| Compound | Space group | Functional | Result |
|---|---|---|---|
| RbAgCu2Cl4 | I222 | r2SCAN+rVV10 | quadrupole coupling size (Cl) 15.5 MHz; highest NQR line (Cl) 8.85 MHz |
| SrCeCuSeS2 | Cmcm | r2SCAN | quadrupole coupling size (S) 8.07 MHz; highest NQR line (S) 4.03 MHz |
| ZrCu2Zn9 | I4_1/amd | r2SCAN | quadrupole coupling size (Cu) 7.35 MHz; highest NQR line (Cu) 3.80 MHz |
| Rb2NaCu2F7 | I4/mmm | r2SCAN+U | quadrupole coupling size (Na) 0.172 MHz; highest NQR line (Na) 0.086 MHz; field gradient Vzz (Cu) 29.4 ×10²¹ V/m²; field gradient's asymmetry (Cu) 0.00; quadrupole coupling size (Cu) 157 MHz; highest NQR line (Cu) 78.3 MHz |
| La2CoSnO6 | C2/m | r2SCAN+U | quadrupole coupling size (Co) 98.3 MHz; highest NQR line (Co) 20.5 MHz; field gradient Vzz (Sn) -2.03 ×10²¹ V/m²; field gradient's asymmetry (Sn) 0.66 |
| PaTcIn | C2/m | r2SCAN | quadrupole coupling size (In) 192 MHz; highest NQR line (In) 31.1 MHz |
| Al2Se2IBr | Cm | r2SCAN+rVV10 | quadrupole coupling size (Br) 239 MHz; highest NQR line (Br) 120 MHz |
| Y4SnC2S | P-6m2 | r2SCAN | quadrupole coupling size (S) 3.07 MHz; highest NQR line (S) 1.54 MHz |
| rhombohedral CrBr3 | - | r2SCAN+U+rVV10 | quadrupole coupling size (Br) 212 MHz; highest NQR line (Br) 107 MHz |
| alpha-CoI2 | P-3m1 | r2SCAN+U+rVV10 | quadrupole coupling size (I) 97.0 MHz; highest NQR line (I) 29.1 MHz |
| BaMg2InGe | I4mm | r2SCAN | quadrupole coupling size (Mg) 3.10 MHz; highest NQR line (Mg) 0.849 MHz; field gradient Vzz (In) 1.08 ×10²¹ V/m²; field gradient's asymmetry (In) 0.00; quadrupole coupling size (In) 20.2 MHz; highest NQR line (In) 3.36 MHz |
| Ca3SbAs | Pmmn | r2SCAN+rVV10 | quadrupole coupling size (As) 20.8 MHz; highest NQR line (As) 11.1 MHz |
| SrLaCuTe3 | Pnma | r2SCAN+rVV10 | quadrupole coupling size (La) 6.81 MHz; highest NQR line (La) 1.39 MHz; field gradient Vzz (Cu) -0.89 ×10²¹ V/m²; field gradient's asymmetry (Cu) 0.25; quadrupole coupling size (Cu) 4.71 MHz; highest NQR line (Cu) 2.38 MHz |
| Ba2Pd6InAs | R-3m | r2SCAN | quadrupole coupling size (In) 531 MHz; highest NQR line (In) 88.5 MHz; field gradient Vzz (As) 5.30 ×10²¹ V/m²; field gradient's asymmetry (As) 0.00; quadrupole coupling size (As) 39.8 MHz; highest NQR line (As) 19.9 MHz |
| Zr3Co6Ga2 | Im-3m | r2SCAN | quadrupole coupling size (Co) 14.7 MHz; highest NQR line (Co) 3.14 MHz; field gradient Vzz (Ga) 6.58 ×10²¹ V/m²; field gradient's asymmetry (Ga) 0.00; quadrupole coupling size (Ga) 27.2 MHz; highest NQR line (Ga) 13.6 MHz |
| Mn2PdN | R-3m | r2SCAN | quadrupole coupling size (N) 0.531 MHz; highest NQR line (N) 0.514 MHz |
| LaNi2Zn2 | I4/mmm | r2SCAN | quadrupole coupling size (Ni) 11.1 MHz; highest NQR line (Ni) 5.57 MHz; field gradient Vzz (Zn) -0.30 ×10²¹ V/m²; field gradient's asymmetry (Zn) 0.00; quadrupole coupling size (Zn) 0.898 MHz; highest NQR line (Zn) 0.269 MHz |
| Sr2CaAs2 | Ibam | r2SCAN+rVV10 | quadrupole coupling size (Ca) 2.09 MHz; highest NQR line (Ca) 0.403 MHz; field gradient Vzz (As) -2.53 ×10²¹ V/m²; field gradient's asymmetry (As) 0.03; quadrupole coupling size (As) 19.0 MHz; highest NQR line (As) 9.50 MHz |
| Cs2PbMnCl6 | Fm-3m | r2SCAN+U+rVV10 | quadrupole coupling size (Cl) 17.4 MHz; highest NQR line (Cl) 8.72 MHz |
| NaLi2PS4 | I-42m | r2SCAN | quadrupole coupling size (S) 32.9 MHz; highest NQR line (S) 16.4 MHz |
| Ba2NBr | R-3m | r2SCAN+rVV10 | quadrupole coupling size (N) 0.439 MHz; highest NQR line (N) 0.329 MHz; field gradient Vzz (Br) 4.83 ×10²¹ V/m²; field gradient's asymmetry (Br) 0.00; quadrupole coupling size (Br) 36.0 MHz; highest NQR line (Br) 18.0 MHz |
| CrPt9In2 | P4/mmm | r2SCAN | quadrupole coupling size (In) 15.1 MHz; highest NQR line (In) 2.51 MHz |
| Hf2N | R-3m | r2SCAN | quadrupole coupling size (N) 0.085 MHz; highest NQR line (N) 0.064 MHz |
| Y2FeAl3 | P6_3/mmc | r2SCAN | quadrupole coupling size (Al) 6.09 MHz; highest NQR line (Al) 1.72 MHz |